hybrid DFT (HSE06) gives HfZr2 (P6/mmm) (-1% biaxial strain in the (0001) plane) (remark: without LO-TO splitting) a highest-frequency Γ mode without LO–TO splitting of 157 cm^-1.
MACE-MPA-0 (machine-learned potential) gives CoGeSi (F4̄3m, #216) (remark: without LO-TO splitting) a highest-frequency Γ mode without LO–TO splitting of 285 cm^-1.